Simulation summary

amorphous In-Ga-Zn oxide (In:Ga:Zn = 4:2:3), In atom (bonded to 5 O; to 6 O without the defect; 2.49 Å from the defect) at an O vacancy (charge 0; the missing O was bonded to 2 In, 1 Ga and 1 Zn; nearest metals In at 1.7 Å, Zn at 1.9 Å, In at 2.5 Å, Ga at 2.6 Å and Zn at 3.5 Å); LAK on r2SCAN geometries (remark: such values missed their lab check, which had only other elements; a learned potential made the glass; it may ionize in a larger cell); indium-115 quadrupolar coupling C_Q -207 MHz
In-Ga-Zn oxide (amorphous, 4:1:1 metal atomic ratio), In atom (bonded to 6 O at 2.05 to 2.35 Å), pristine structure from quench run 2; r2SCAN (remark: such values missed their lab check, which had only other elements; a learned potential made the glass; the sign means little, as η is near 1); indium-115 quadrupolar coupling C_Q -224 MHz; quadrupolar asymmetry parameter ηQ 0.94
amorphous InGaZnO4 (cooled at 3 K/ps), In atom (bonded to 5 O at 2.07 to 2.16 Å), defect-free, quenched sample 2; r2SCAN (remark: such values missed their lab check, which had only other elements; a learned potential made the glass); indium-115 quadrupolar coupling C_Q 147 MHz; quadrupolar asymmetry parameter ηQ 0.73
amorphous In2O3, In atom (bonded to 6 O; 3.83 Å from the defect) at interstitial H (charge -1; as H on metal; nearest metals In at 1.9 Å, In at 1.9 Å, In at 2.7 Å, In at 2.7 Å and In at 3.4 Å); HSE06 on r2SCAN geometries (remark: such values missed their lab check, which had only other elements; a learned potential made the glass; usually not the lowest form at this charge; includes a lasting rearrangement of the glass); indium-115 quadrupolar coupling C_Q 258 MHz
a-InGaO (In:Ga = 1:2), In atom (bonded to 6 O; to 5 O without the defect; 2.55 Å from the defect) at interstitial H (charge -1; as a hydroxyl; nearest metals Ga at 2.5 Å, In at 2.6 Å, Ga at 2.6 Å, In at 2.8 Å and Ga at 2.9 Å); HSE06 on r2SCAN geometries (remark: such values missed their lab check, which had only other elements; a learned potential made the glass; metals trap two of the electrons, and in HSE06 such forms are almost never as stable as charge +1; includes a lasting rearrangement of the glass); indium-115 quadrupolar coupling C_Q 191 MHz
In-Ga-Zn oxide (amorphous, 1:1:2 metal atomic ratio), In atom (bonded to 5 O at 2.04 to 2.30 Å), pristine structure from quench run 4; r2SCAN with semicore states (remark: such values missed their lab check, which had only other elements; a learned potential made the glass); indium-115 quadrupolar coupling C_Q 363 MHz
amorphous In-Ga-Zn oxide (In:Ga:Zn = 3:1:2), In atom (bonded to 4 O; to 5 O without the defect; 3.61 Å from the defect) at interstitial H (charge -1; as a hydroxyl; nearest metals Zn at 2.5 Å, Ga at 2.9 Å, In at 2.9 Å, Ga at 2.9 Å and In at 3.0 Å); HSE06 on r2SCAN geometries (remark: such values missed their lab check, which had only other elements; a learned potential made the glass; it may ionize in a larger cell; metals trap two of the electrons, and in HSE06 such forms are almost never as stable as charge +1; the sign means little, as η is near 1); indium-115 quadrupolar coupling C_Q -317 MHz
amorphous In-Ga oxide (In:Ga = 2:1), In atom (bonded to 5 O; to 6 O without the defect; 2.17 Å from the defect) at an O vacancy (charge 0; the missing O was bonded to 4 In; nearest metals In at 1.9 Å, In at 2.1 Å, In at 2.2 Å, In at 2.6 Å and In at 3.6 Å); LAK on r2SCAN geometries (remark: such values missed their lab check, which had only other elements; a learned potential made the glass; it may ionize in a larger cell); indium-115 quadrupolar coupling C_Q 257 MHz
In-Ga-Zn oxide (amorphous, 10:1:1 metal atomic ratio), In atom (bonded to 6 O; 2.89 Å from the defect) at interstitial H (charge +1; as a hydroxyl; nearest metals In at 2.5 Å, In at 2.6 Å, In at 2.6 Å, In at 2.9 Å and In at 3.1 Å); LAK on r2SCAN geometries (remark: such values missed their lab check, which had only other elements; a learned potential made the glass); indium-115 quadrupolar coupling C_Q 312 MHz
amorphous In-Ga-Zn oxide (In:Ga:Zn = 2:1:2), In atom (bonded to 5 O; to 4 O without the defect; 3.98 Å from the defect) at an O vacancy (charge +2; the missing O was bonded to 1 Ga and 3 Zn; nearest metals Ga at 1.8 Å, Zn at 2.0 Å, Zn at 2.2 Å, Zn at 2.7 Å and In at 3.6 Å); HSE06 on r2SCAN geometries (remark: such values missed their lab check, which had only other elements; a learned potential made the glass); indium-115 quadrupolar coupling C_Q -284 MHz
a-InZnO (In:Zn = 2:1), In atom (bonded to 5 O; 3.90 Å from the defect) at interstitial H (charge +1; as a hydroxyl; nearest metals Zn at 2.3 Å, In at 2.6 Å, In at 2.7 Å, In at 2.8 Å and In at 2.8 Å); LAK on r2SCAN geometries (remark: such values missed their lab check, which had only other elements; a learned potential made the glass); indium-115 quadrupolar coupling C_Q -259 MHz
a-InZnO (In:Zn = 5:1), In atom (bonded to 5 O; 3.57 Å from the defect) at interstitial H (charge +1; as a hydroxyl; nearest metals In at 2.4 Å, In at 2.5 Å, In at 2.6 Å, In at 2.8 Å and In at 3.3 Å); LAK on r2SCAN geometries (remark: such values missed their lab check, which had only other elements; a learned potential made the glass); indium-115 quadrupolar coupling C_Q 255 MHz
In-Ga-Zn oxide (amorphous, 2:2:1 metal atomic ratio), In atom (bonded to 5 O; 3.41 Å from the defect) at interstitial H (charge -1; as H on metal; nearest metals In at 1.8 Å, Ga at 1.9 Å, Zn at 3.3 Å, In at 3.4 Å and In at 3.4 Å); HSE06 on r2SCAN geometries (remark: such values missed their lab check, which had only other elements; a learned potential made the glass; usually not the lowest form at this charge; includes a lasting rearrangement of the glass); indium-115 quadrupolar coupling C_Q -243 MHz
amorphous In-Ga-Zn oxide (In:Ga:Zn = 5:1:3), In atom (bonded to 6 O; 2.51 Å from the defect) at interstitial H (charge +1; as a hydroxyl; nearest metals In at 2.3 Å, In at 2.5 Å, In at 2.6 Å, Ga at 2.6 Å and In at 3.2 Å); r2SCAN (remark: such values missed their lab check, which had only other elements; a learned potential made the glass); indium-115 quadrupolar coupling C_Q 185 MHz; quadrupolar asymmetry parameter ηQ 0.67
a-InGaO (In:Ga = 3:1), In atom (bonded to 6 O; to 5 O without the defect; 3.90 Å from the defect) at an O vacancy (charge 0; the missing O was bonded to 3 In; nearest metals In at 1.7 Å, In at 2.0 Å, In at 2.1 Å, In at 3.7 Å and In at 3.7 Å); r2SCAN (remark: such values missed their lab check, which had only other elements; a learned potential made the glass; the structure isn't a minimum in HSE06; it may ionize in a larger cell); indium-115 quadrupolar coupling C_Q -422 MHz; quadrupolar asymmetry parameter ηQ 0.57
a-InZnO (In:Zn = 1:2), In atom (bonded to 5 O; 3.90 Å from the defect) at an O vacancy (charge 0; the missing O was bonded to 3 In and 1 Zn; nearest metals In at 1.2 Å, Zn at 2.1 Å, In at 2.3 Å, In at 3.1 Å and In at 3.2 Å); LAK on r2SCAN geometries (remark: such values missed their lab check, which had only other elements; a learned potential made the glass; the structure isn't a minimum in HSE06); indium-115 quadrupolar coupling C_Q -148 MHz
In-Ga-Zn oxide (amorphous, 2:1:1 metal atomic ratio), In atom (bonded to 5 O; 3.92 Å from the defect) at an O vacancy (charge 0; the missing O was bonded to 1 In, 1 Ga and 1 Zn; nearest metals Ga at 1.5 Å, In at 1.9 Å, Zn at 2.5 Å, Ga at 3.4 Å and Zn at 3.5 Å); r2SCAN (remark: such values missed their lab check, which had only other elements; a learned potential made the glass; the sign means little, as η is near 1); indium-115 quadrupolar coupling C_Q 197 MHz; quadrupolar asymmetry parameter ηQ 0.93
In-Ga-Zn oxide (amorphous, 1:2:1 metal atomic ratio), In atom (bonded to 5 O; 3.49 Å from the defect) at an O vacancy holding one H (charge -1; as H on metal; the missing O was bonded to 1 In, 2 Ga and 1 Zn; nearest metals Zn at 1.8 Å, In at 2.2 Å, Ga at 2.4 Å, Ga at 3.1 Å and Zn at 3.4 Å); r2SCAN (remark: such values missed their lab check, which had only other elements; a learned potential made the glass; it may ionize in a larger cell; metals trap two of the electrons, and in HSE06 such forms are almost never as stable as charge +1); indium-115 quadrupolar coupling C_Q -272 MHz; quadrupolar asymmetry parameter ηQ 0.38
In-Ga-Zn oxide (amorphous, 5:1:6 metal atomic ratio), In atom (bonded to 5 O; 3.77 Å from the defect) at an O vacancy (charge +2; the missing O was bonded to 3 In; nearest metals In at 2.3 Å, In at 2.5 Å, In at 3.0 Å, In at 3.2 Å and In at 3.3 Å); r2SCAN (remark: such values missed their lab check, which had only other elements; a learned potential made the glass; includes a lasting rearrangement of the glass); indium-115 quadrupolar coupling C_Q 257 MHz; quadrupolar asymmetry parameter ηQ 0.37
amorphous In-Ga-Zn oxide (In:Ga:Zn = 1:3:6), In atom (neighbours O at 2.06, 2.11, 2.27, 2.30 and 2.54 Å; H at 2.04 Å; nearest metal Ga at 3.21 Å; 1.82 Å from the defect) at an O vacancy holding one H (charge +1; as H on metal; the missing O was bonded to 2 In, 1 Ga and 1 Zn; nearest metals In at 1.8 Å, Zn at 2.2 Å, Ga at 2.2 Å, In at 2.5 Å and Zn at 3.4 Å); HSE06 on r2SCAN geometries (remark: such values missed their lab check, which had only other elements; a learned potential made the glass; includes a lasting rearrangement of the glass); indium-115 quadrupolar coupling C_Q -312 MHz; quadrupolar asymmetry parameter ηQ 0.47
amorphous In-Ga-Zn oxide (In:Ga:Zn = 3:1:1), In atom (bonded to 5 O; 3.15 Å from the defect) at an O vacancy (charge +2; the missing O was bonded to 3 In; nearest metals In at 2.6 Å, In at 2.6 Å, In at 2.7 Å, In at 3.1 Å and In at 3.5 Å); LAK on r2SCAN geometries (remark: such values missed their lab check, which had only other elements; a learned potential made the glass); indium-115 quadrupolar coupling C_Q -108 MHz
a-InZnO (In:Zn = 1:1), In atom (bonded to 5 O; 3.10 Å from the defect) at interstitial H (charge -1; as H on metal; nearest metals Zn at 1.8 Å, In at 1.9 Å, Zn at 2.0 Å, Zn at 3.0 Å and In at 3.1 Å); HSE06 on r2SCAN geometries (remark: such values missed their lab check, which had only other elements; a learned potential made the glass; it may ionize in a larger cell; usually not the lowest form at this charge; the sign means little, as η is near 1); indium-115 quadrupolar coupling C_Q -192 MHz
a-InGaO (In:Ga = 1:1), In atom (bonded to 7 O; 3.31 Å from the defect) at an O vacancy (charge +2; the missing O was bonded to 3 In; nearest metals In at 1.9 Å, In at 2.3 Å, In at 2.4 Å, In at 3.1 Å and Ga at 3.2 Å); r2SCAN (remark: such values missed their lab check, which had only other elements; a learned potential made the glass); indium-115 quadrupolar coupling C_Q -118 MHz; quadrupolar asymmetry parameter ηQ 0.51